DFT results

Ir1 Pb2 in Fm-3m, no. 225
functional: HSE06 hybrid DFT
volume: 24.0 Å³/atom